Simulation summary

nitrogen substituting for oxygen in amorphous indium zinc oxide with In:Zn = 2:1 (net defect charge -1, nitrogen as nitride, bound to zinc at 2.05 Å and to three indium atoms at 2.18, 2.18 and 2.24 Å) was studied in DFT (r2SCAN) (remark: a learned potential made the glass), where its highest harmonic wavenumber of the defect with the host atoms frozen equals 529 cm-1 and its Bader charge on that N atom equals -1.53 e. Within DFT (r2SCAN), amorphous InGaZnO4 (quenching rate = 3 K/ps) with one O atom replaced by F (charge: +1, species: fluoride, F neighbors: Ga 1.92 Å, In 2.19 Å, In 2.40 Å) (remark: a learned potential made the glass) is found to have a highest harmonic wavenumber of the defect with the host atoms frozen of 419 cm-1 and a Bader charge on that F atom of -0.79 e. one added water molecule (whole or as two hydroxyls) in amorphous In-Zn oxide (In:Zn = 1:2) (charge 0, as two hydroxyls, with O bonded to Zn at 2.07 Å, Zn at 2.09 Å, In at 2.19 Å, and O bonded to Zn at 2.17 Å, In at 2.20 Å, Zn at 2.21 Å) was studied in DFT (r2SCAN) (remark: a learned potential made the glass), where its highest harmonic wavenumber of the defect with the host atoms frozen equals 3312 cm-1 and its average net Bader charge on that O equals -1.30 e. Within DFT (r2SCAN), fluorine substituting for oxygen in amorphous indium gallium oxide with In:Ga = 3:1 (charge +1, as a fluoride ion, with F bonded to Ga at 2.12 Å, In at 2.20 Å, In at 2.41 Å, In at 2.44 Å) (remark: a learned potential made the glass) is found to have a highest harmonic wavenumber of the defect with the host atoms frozen of 367 cm-1 and a Bader charge on that F atom of -0.81 e. Within DFT (r2SCAN), Cl_O in a-In2O3 (charge -1, as a chloride ion, with two electrons trapped near it, with Cl bonded to In at 2.48 Å, In at 2.53 Å, In at 2.85 Å) (remark: a learned potential made the glass; the ion has left its site, so it's more like an interstitial near a neutral vacancy; in a larger cell the conduction band may take its electrons) is found to have a highest harmonic wavenumber of the defect with the host atoms frozen of 330 cm-1 and a Bader charge on that Cl atom of -0.67 e. Within DFT (r2SCAN), fluorine substituting for oxygen in amorphous gallium zinc oxide with Ga:Zn = 1:2 (charge: +1, species: fluoride, F neighbors: Ga 1.88 Å, Zn 2.09 Å, Zn 2.39 Å) (remark: a learned potential made the glass) is found to have a highest harmonic wavenumber of the defect with the host atoms frozen of 430 cm-1 and a Bader charge on that F atom of -0.79 e. Within DFT (r2SCAN), fluorine interstitial (F_i) in a-In-Ga-Zn-O with In:Ga:Zn = 2:2:1 (net charge -1, twofold-coordinated fluoride, F–In distances 2.13 and 2.14 Å) (remark: a learned potential made the glass) is found to have a highest harmonic wavenumber of the defect with the host atoms frozen of 439 cm-1 and a Bader charge on that F atom of -0.80 e. Within DFT (r2SCAN), fluorine substituting for oxygen in amorphous indium zinc oxide with In:Zn = 1:3 (charge +1, as a fluoride ion, with F bonded to In at 2.17 Å, Zn at 2.18 Å, In at 2.25 Å) (remark: a learned potential made the glass) is found to have a highest harmonic wavenumber of the defect with the host atoms frozen of 358 cm-1 and a Bader charge on that F atom of -0.80 e. F_O in amorphous In-Ga-Zn-O (In:Ga:Zn = 1:4:1) (charge +1, as a fluoride ion, with F bonded to Ga at 1.83 Å) was studied in DFT (r2SCAN) (remark: a learned potential made the glass), where its highest harmonic wavenumber of the defect with the host atoms frozen equals 474 cm-1 and its Bader charge on that F atom equals -0.79 e. F on O's site in amorphous In-Zn oxide (In:Zn = 1:1) (charge -1, as a fluoride ion, with two electrons trapped near it, with F bonded to In at 2.23 Å, In at 2.29 Å, In at 2.30 Å, In at 2.49 Å) was studied in DFT (r2SCAN) (remark: a learned potential made the glass; in a larger cell the conduction band may take its electrons), where its highest harmonic wavenumber of the defect with the host atoms frozen equals 348 cm-1 and its Bader charge on that F atom equals -0.81 e. Within DFT (r2SCAN), interstitial O in amorphous Ga-Zn oxide (Ga:Zn = 1:1) (charge -2, as an oxide ion, with O bonded to Ga at 1.81 Å, Zn at 1.93 Å, Zn at 1.94 Å) (remark: a learned potential made the glass) is found to have a highest harmonic wavenumber of the defect with the host atoms frozen of 680 cm-1 and a Bader charge on that O atom of -1.31 e. Within DFT (r2SCAN), N_O in amorphous In-Ga-Zn-O (In:Ga:Zn = 2:1:1) (net defect charge -1, nitrogen as nitride, bound to zinc at 1.89 Å and to three indium atoms at 2.09, 2.10 and 2.13 Å) (remark: a learned potential made the glass) is found to have a highest harmonic wavenumber of the defect with the host atoms frozen of 660 cm-1 and a Bader charge on that N atom of -1.52 e. Within DFT (r2SCAN), F on O's site in amorphous In-Ga-Zn oxide (In:Ga:Zn = 1:1:2) (charge +1, as a fluoride ion, with F bonded to Ga at 1.87 Å, Zn at 2.07 Å) (remark: a learned potential made the glass) is found to have a highest harmonic wavenumber of the defect with the host atoms frozen of 469 cm-1 and a Bader charge on that F atom of -0.79 e. Within DFT (r2SCAN), fluorine interstitial (F_i) in a-In-Ga-Zn-O with In:Ga:Zn = 2:1:2 (charge: -1, species: fluoride, F neighbors: Zn 2.18 Å, In 2.30 Å, In 2.45 Å) (remark: a learned potential made the glass) is found to have a highest harmonic wavenumber of the defect with the host atoms frozen of 288 cm-1 and a Bader charge on that F atom of -0.82 e. Within DFT (r2SCAN), F interstitial in an amorphous In-Ga mixed oxide (In:Ga = 1:5 by moles of metal) (net charge -1, twofold-coordinated fluoride, F–Ga distances 1.98 and 2.04 Å) (remark: a learned potential made the glass) is found to have a highest harmonic wavenumber of the defect with the host atoms frozen of 382 cm-1 and a Bader charge on that F atom of -0.80 e. fluorine substituting for oxygen in amorphous gallium zinc oxide with Ga:Zn = 1:5 (charge: +1, species: fluoride, F neighbors: Ga 1.88 Å, Zn 2.03 Å, Zn 2.35 Å) was studied in DFT (r2SCAN) (remark: a learned potential made the glass), where its highest harmonic wavenumber of the defect with the host atoms frozen equals 464 cm-1 and its Bader charge on that F atom equals -0.80 e.